Simulation summary

## a parallel bilayer of WSe2 in AbA BcB stacking, under a vertical pressure of 0.5 GPa, sites lettered from the bottom, anions in capitals
optB86b-vdW results
remark: not checked against measurements
computed bandgap: 1.33 eV

## gaseous Mo(PF3)⁻, quartet, anion of: (trifluorophosphine)molybdenum
PBE0-D3(BJ)//ωB97X-D3(BJ) results
remark: the doublet is spin-contaminated, so the true gap may differ much; a ground state's spin is unsure
E<sub>el</sub>(doublet) − E<sub>el</sub>(quartet): 0.24 eV

## amorphous oxide of In and Ga in the atomic ratio 2:1, In atom (bonded to 5 O; 2.88 Å from the defect) at interstitial H (charge +1; as a hydroxyl; nearest metals In at 2.6 Å, In at 2.6 Å, In at 2.9 Å, In at 3.2 Å and Ga at 3.4 Å)
LAK on r2SCAN geometries results
remark: such values missed their lab check, which had only other elements; a learned potential made the glass
¹¹⁵In nuclear quadrupole coupling constant (C_Q): -408 MHz

## InAs (F-43m) with Si on 1.56% of the As sites (2.8×10²⁰ cm⁻³), periodic array of neutral dopants, at the undoped r2SCAN+rVV10 lattice, no spin-orbit coupling
LAK on r2SCAN geometries results
remark: not checked against measurements
E<sub>F</sub> depth below E<sub>V</sub> (undoped host in the RBA, same hole density p): 0.111 eV
Fermi-level DOS of the undoped crystal in the rigid-band approximation (RBA) at the same hole density p: 3.8e+21 per eV per cm³

## Rh<sub>2</sub>CaGe<sub>2</sub> (I4/mmm)
RPBE results
remark: not checked against measurements
ρ₀λ product along a (constant mean free path approximation): 21.5 ×10⁻¹⁶ Ω m²
(ρ₀λ)_c, constant mean free path: 14.7 ×10⁻¹⁶ Ω m²
product of bulk resistivity and electron mean free path, averaged over current directions, with constant mean free path: 18.6 ×10⁻¹⁶ Ω m²

## hydroxylated α-cristobalite SiO<sub>2</sub>(101) with 4.9 single silanols per nm², reaction O-HfCl3* + Me2NNH2 → O-HfCl2(NHNMe2)* + HCl (co-reactant's ligand exchange; following O-H* + HfCl4 → O-HfCl3* + HCl; the grafted Hf is bonded to one O and one OH of the surface), 1.63 nm² surface cell
HSE06-D3(BJ)//r2SCAN+rVV10 results
remark: r2SCAN+rVV10 missed its lab check on barriers; a barrierless path may exist; a lower path may exist; the saddle may be that of another motion
energy barrier measured from the adsorbed state: 1.03 eV
apparent activation energy (TS relative to the separated reactants): -0.15 eV
reverse barrier height with respect to an intermediate: 0.44 eV
max(E<sub>j</sub> − E<sub>i</sub>) over all states i and later states j of the reaction path, including the desorbed state: 1.40 eV

## amorphous TiO<sub>2</sub> with 4.1 OH per 100 Å² of surface, (dimethylamino)trimethylsilane adsorbed, 1.46 nm² supercell
transition-state theory on r2SCAN+rVV10 results
remark: not checked against measurements; one patch of a glass that a learned potential made
Arrhenius parameter E<sub>a</sub> of molecular desorption at 250 °C: 1.08 eV
log10 of the prefactor of molecular desorption in s⁻¹ at 250 °C: 19.1
common logarithm of k<sub>des</sub> in s⁻¹ for the molecularly adsorbed species leaving intact at 150 °C: 6.2
common logarithm of k<sub>des</sub> in s⁻¹ for the molecularly adsorbed species leaving intact at 250 °C: 8.7
common logarithm of k<sub>des</sub> in s⁻¹ for the molecularly adsorbed species leaving intact at 350 °C: 10.4
common logarithm of k<sub>des</sub> in s⁻¹ for the molecularly adsorbed species leaving intact at 450 °C: 11.5

## Cl-exchanged Si(110):H (one H per top Si atom) with 9.6 H per nm² converted to Cl, removal of one surface atom as SiCl(g), 1.25 nm² surface cell
HSE06//r2SCAN+rVV10 results
remark: not checked against measurements; an upper bound
energy required for removal at the least strongly held site found, any ligands being taken from the surface: 4.54 eV

## gaseous CuH(dmap), name: (1-dimethylamino-2-propoxo)hydridocopper
r2SCAN-D4//ωB97X-D3(BJ) results
remark: not checked against measurements
vertical ionization energy: 7.99 eV
adiabatic ionization energy (rearranged cation): 5.80 eV
electron affinity E(optimized neutral) − E(optimized anion): 1.56 eV

## amorphous HfO<sub>2</sub> with 6.7 OH per 100 Å² of surface, reaction O-H* + HfCl4 → O-HfCl3* + HCl at a full inhibitor layer of iodoethane (bound by EtI → C2H5* + I*; 1.7 per nm²), 10 Pa gas pressure, 1.19 nm² cell
transition-state theory on optB88-vdW//r2SCAN+rVV10 results
remark: not checked against measurements; one patch of a glass that a learned potential made; with estimated vibrations
log10 of the net turnover frequency in s⁻¹ at 150 °C, neglecting competing reactions: 0.5
log10 of the net turnover frequency in s⁻¹ at 250 °C, neglecting competing reactions: 2.9
log10 of the net turnover frequency in s⁻¹ at 350 °C, neglecting competing reactions: 3.5

## asymmetric 92° grain boundary (1 1 1)/(-1 5 -4) in C49 ZrSi2
r2SCAN results
remark: a lower structure may exist
largest-hole radius (distance to nearest atomic nucleus): 2.45 Å

## isolated Cu adatom on Cu(111) with in-surface Co at a concentration of 1/4 ML
PBEsol results
remark: the program warned about an electronic state; the added element's arrangement is assumed
shortest distance to an Co atom at the most stable adsorption site: 2.28 Å
elevation above the unadsorbed surface's outermost atom at the energetically lowest site: 1.78 Å
Bader charge at the preferred adsorption site: 0.04 e
Hirshfeld spin moment (absolute value) of the adsorbed atom at its global-minimum adsorption site: 0.03 μB

## Ir (Fm-3m), one iodine atom captured by a single vacancy, I coordinated by 12 Ir, vacancy formation energy included, I from HI releasing H<sub>2</sub>
r2SCAN+rVV10 on rescaled r2SCAN geometries results
remark: not checked against measurements
energy of solution ΔE<sub>sol</sub> (ZPE not included): 4.69 eV
ΔE<sub>sol</sub> (with r2SCAN ZPE correction): 4.70 eV

## the reaction CH3C(CH2)C(CH3)CH2O* → dmbd* + O* on Ru(10-15), dmbd: 2,3-dimethylbutadiene
rev-vdW-DF2 results
C-O bond length in the transition state (breaking bond): 1.85 Å
rigid-slab imaginary frequency at the first-order saddle point, given as a positive number: 438 cm⁻¹
net Bader charge of the adsorbate at the transition state: -0.82 e
ZPE correction to the forward barrier: -0.05 eV

## InGaZnO<sub>4</sub> in a low-density amorphous state at 5.24 g/cm³, 10 O atoms (those within 4 Å of the defect) at an O vacancy holding one H (charge -1; as H on metal; the missing O was bonded to 1 In, 1 Ga and 1 Zn; nearest metals Ga at 1.7 Å, Zn at 1.9 Å, Zn at 2.9 Å, In at 3.2 Å and In at 3.6 Å)
r2SCAN results
remark: not checked against measurements; a learned potential made the glass; it may ionize in a larger cell; metals trap two of the electrons, and in HSE06 such forms are almost never as stable as charge +1; without the cell's charged background, about 0.2 eV higher per unit of positive charge
average initial-state O 1s core-level binding energy shift relative to the same atoms in the defect-free structure: -0.12 eV

## N_O defect in a-In-Ga-Zn-O with a cation ratio of In:Ga:Zn = 4:1:1, threefold O site in the pristine host, with Ga at 1.82 Å and In at 2.11 and 2.17 Å
HSE06 results
remark: a learned potential made the glass; not checked against measurements, and a related check on crystals missed; one site in one model
energy change on filling the oxygen vacancy from ½N<sub>2</sub> (charge 0 before and -1 after, Fermi level at the conduction band edge, negative if favourable): 0.98 eV
energy change on filling the oxygen vacancy from ½N<sub>2</sub> (charge +2 before and -1 after, Fermi level at the conduction band edge, negative if favourable): 1.82 eV

## In-Ga-Zn oxide (amorphous, 1:2:1 metal atomic ratio), H atom (neighbours In at 2.03 Å (which has 5 O); nearest O at 2.65 and 2.72 Å; H at 0.930 Å) at an O vacancy holding two H (charge +1; as H2; the missing O was bonded to 2 In, 1 Ga and 1 Zn; nearest metals Zn at 2.3 Å, In at 2.3 Å, In at 2.5 Å, Ga at 2.5 Å and In at 3.3 Å)
LAK on r2SCAN geometries results
remark: a learned potential made the glass; this form is never the stable one in HSE06
integrated s spin density within the atom's PAW sphere: 0.060 electrons

## the gas-phase dissociative electron attachment e⁻ + dmap → (CH3)2NCH2C(O)CH3 + H⁻, parent molecule: 1-dimethylamino-2-propoxyl radical
CCSD(T)//ωB97X-D3(BJ) results
remark: not checked against measurements
thermochemical threshold E<sub>th</sub>(0 K): -0.17 eV

## layered hexagonal (held flat) GaN with Ca on 8.33% of the cation sites and Hf on 8.33% of the cation sites, stress-free, one quasi-random Ga40Ca4Hf4N48 cell
HSE06 on r2SCAN+rVV10 geometries results
remark: not checked against measurements
VBO vs. wurtzite phase, anion-site alignment: 0.49 eV
ΔE<sub>c</sub> relative to wurtzite (anion-aligned): -0.05 eV

## initially bare Mo(110), after adsorbing 4.8 F per nm², removal of one surface atom as MoF4(g), 0.84 nm² cell
rev-vdW-DF2//r2SCAN+rVV10 results
remark: not checked against measurements; an upper bound
energy required for removal at the least strongly held site found, any ligands being taken from the surface: 7.28 eV

## gaseous nPrSH, name: 1-propanethiol
B2GP-PLYP-D3(BJ)//ωB97X-D3(BJ) results
vertical ionization energy: 9.12 eV
IP_ad: 9.02 eV

## Li (Im-3m)
r2SCAN + Boltzmann transport with electron-phonon scattering results
phonon contribution to the electrical resistivity at 295 K: 9.86 μΩ cm
electron mean free path at 295 K, ρλ/ρ<sub>ph</sub>: 9.81 nm

## an isolated pair of neutral Ba and Pt atoms, lowest electronic state found
scalar-relativistic r2SCAN results
energy of the highest occupied orbital at an internuclear distance of 0.4 Å: -3.83 eV
energy of the highest occupied orbital at an internuclear distance of 0.45 Å: -4.29 eV
energy of the highest occupied orbital at an internuclear distance of 0.5 Å: -3.63 eV
energy of the highest occupied orbital at an internuclear distance of 0.6 Å: -4.44 eV
energy of the highest occupied orbital at an internuclear distance of 0.7 Å: -2.75 eV
energy of the highest occupied orbital at an internuclear distance of 0.8 Å: -2.54 eV

## anatase TiO<sub>2</sub> co-doped with 1 Er substituting for Ti and 1 interstitial H per 8 formula units, lowest-energy configuration found, relaxed at zero stress, space group Cm, ideal anatase axes a ≤ b, single domain, clamped, 0 K
r2SCAN+rVV10 with PBEsol's Born charges and ε∞ results
remark: this method missed its lab check; functionals disagree on whether it's polar; the cell is polar, so this may be a frozen ferroelectric's response
ΔD/(ε<sub>0</sub> ΔE) along b between E = ±1 MV/cm: 74.2
field-induced polarization at 1 MV/cm along the b axis, for the stiffer field polarity: 5.59 μC cm⁻²
charged energy density for a b-axis field of 1 MV/cm with the dielectrically stiffer polarity: 2.43 J/cm³
change in polarization on applying 1 MV/cm along the softer of the ±b directions: 7.38 μC cm⁻²
volumetric capacitive energy density at 1 MV cm⁻¹ along b, for the field sign giving the larger induced polarization: 2.91 J/cm³